| Compound | System | Theory | Remark | E(0/-1) − EV, with EV of amorphous HfO2 [eV] |
|---|---|---|---|---|
| V_O with added N near the a-HfO2/a-SiO2 interface | 1.2 Å into the amorphous HfO2 from interface 1 | HISS | one site in one model; a metastable level in HSE06; the same calculation in HSE06 missed its lab check | 2.62 |
| Al_Hf near the a-HfO2/a-Al2O3 interface | 1.1 Å into the amorphous HfO2 from interface 2, at a site bonded to 6 O | TASK | one site in one model; a metastable level in HSE06; the glass itself may hold the carrier; the same calculation in HSE06 missed its lab check | 0.42 |